Y-doped InGaZnO$_{4}$ (R3m, 11.1% of In sites substituted, 1.4×10²¹ cm⁻³), non-SOC calculation, crystal with distinct Ga and Zn layers, ordered array of charge-neutral dopants, undoped lattice constants from r2SCAN by HSE06 on r2SCAN geometries (remark: this method missed its lab check) → theoretical change in E$_{g}$ with doping (host-like valence edge to host-like conduction edge) 0.149 eV
β-Ga2O3 (C2/m) with Lu on 4.17% of the Ga sites (1.6×10²¹ cm⁻³), periodic array of neutral dopants, site beside 6 O, at the undoped r2SCAN lattice, site symmetry m, no spin-orbit coupling by HSE06 on r2SCAN geometries (remark: this method missed its lab check) → theoretical change in E$_{g}$ with doping (host-like valence edge to host-like conduction edge) 0.150 eV
antimony-doped CdTe (F-43m) with a dopant concentration of 9.0×10²⁰ atoms/cm³ (6.25% of the tellurium replaced), periodically arranged neutral impurities, cell dimensions from r2SCAN+rVV10 for the undoped crystal, no spin-orbit interaction by TASK on r2SCAN geometries (remark: the same calculation in HSE06 missed its lab check) → theoretical change in E$_{g}$ with doping (host-like valence edge to host-like conduction edge) -0.142 eV
Si$_{3}$Ge (space group P-4m2) in which V replaces 2.08% of the Si atoms (7.5×10²⁰ cm⁻³), ordered alloy, periodic neutral dopants, site beside 2 Si and 2 Ge, undoped r2SCAN lattice, site symmetry mm2, no SOC by LAK on r2SCAN geometries (remark: not checked against measurements; another form is close in energy, and other methods may prefer it; other states lie between the host-like edges) → theoretical change in E$_{g}$ with doping (host-like valence edge to host-like conduction edge) 0.214 eV